Calculated properties

## MgPt₂Zn₂Ga₂ (space group R3̄m)
DFT-PBEsol results
volume: 15.7 Å³ per atom

## Ti4MoRu3 (space group P4/mmm), Hf substituting for Ti (next to 8 Ru), 1 in 16
DFT (r2SCAN) results
density of states within about 0.4 eV of the Fermi level: 0.548 states/eV per atom

## Cd₂ZnWO₆ (space group P2₁/c), Hg at the Zn position (Hg_{Zn}), 1 in 4
SG4 results
remark: doubtful: it includes the strain energy of another functional's geometry
substitution energy: 3.02 eV

## ZrMnGe (space group I4/mmm)
PBEsol+DMFT results
calculated band gap: 0.00 eV

## La5PSb4 (space group I4/mmm), (100) surface, 9.0 Å film
HSEsol results
calculated smallest direct gap: 0.636 eV

## Y8Ru (space group P-62m), neutral Ru interstitial, 27-atom cell
DFT (r2SCAN) results
largest shift of a host atom: 0.535 Å

## TaMo₃Se₄Te₄ (space group Cm)
hybrid DFT (HSE06) results
density of states within about 0.4 eV of the Fermi level: 0.264 states/eV per atom

## ordered Ga₀.₄Al₀.₆P₀.₆Sb₀.₄ (space group Imm2), neutral Sb vacancy (V_{Sb}), 30-atom cell, from the pure elements
hybrid DFT (HSE06) results
remark: doubtful: it includes the strain energy of another functional's geometry
defect formation energy: 3.35 eV

## NiSi, slab model of the (001) surface, about 11 Å thick
DFT-PBEsol results
calculated band gap: 0.00 eV

## Rh₂AgGa₂ (space group P4/mbm)
PET-MAD-S 1.6 (machine-learned potential) results
shear modulus (Hill average): 54.66 GPa
Young's modulus (Hill average): 146.9 GPa
elastic constant C11: 207.4 GPa
elastic constant C12: 131.6 GPa
elastic constant C13: 114.2 GPa
elastic constant C33: 285.4 GPa

## Ra₂CaSeO₆ (space group Fm3̄m)
hybrid DFT (HSE06) results
calculated widest gap near the Fermi level: 3.856 eV
calculated gap between filled and empty levels: 3.856 eV

## ordered W₀.₄Mo₀.₆, slab model of the (110) surface, about 9 Å thick
DFT (r2SCAN) results
density of states within about 0.2 eV of the Fermi level: 0.741 states/eV per atom

## ZrCrB (space group P4/nmm), (001) face, 13.4 Å film
DFT (LDA) results
density of states within about 0.2 eV of the Fermi level: 0.729 states/eV per atom

## CuGe2As3 (space group Imm2), (100) surface, 7.9 Å film
TM results
density of states within about 0.2 eV of the Fermi level: 0.240 states/eV per atom

## Nb3WMo2 (space group Cm)
DFT-PBEsol results
remark: without LO-TO splitting
top optical phonon: 258 cm⁻¹

## CrTi₂MoN₄ (space group P3m1), (112̄0) face, 4.2 Å film
HISS results
calculated band gap: 0.00 eV

## Si2C (space group I41/amd), (110) surface, 4.6 Å film
hybrid DFT (HSE06) results
ionization potential: 5.55 eV

## RbLiZnSe₂ (space group I4̄m2), Sb at the Se position (Sb_{Se}), 1 in 18
r²SCAN+D4 results
net spin moment of the cell: 1 μB
largest spin moment on one atom: 0.342 μB

## Co2Pt2Ni3 (space group C2/m), (100) surface, 4.0 Å film
PBEsol+DMFT results
calculated band gap: 0.00 eV

## YPSe4, sheet
DFT-PBEsol results
ionization potential: 5.94 eV

## TaMo₂Si₄ (space group Amm2)
DFT (r2SCAN) results
mean distance from Ta to its 10 nearest neighbours: 2.681 Å

## Zr₂Ta₃C₅ (space group R3̄m)
MGGAC results
density of states within about 0.4 eV of the Fermi level: 0.257 states/eV per atom

## TaPd6Bi (space group P4/mmm)
hybrid DFT (HSE06) results
density of states within about 0.4 eV of the Fermi level: 0.433 states/eV per atom

## Mg₁₅AuC₂₄ (space group Cm)
hybrid DFT (HSE06) results
calculated widest gap near the Fermi level: 0.883 eV
calculated gap between filled and empty levels: 0.362 eV
largest spin moment on one atom: 0.173 μB